First-principles data

monoclinic Sr2AgIn3 (Cm) | HSE | theoretical VBM–CBM gap 0.0 eV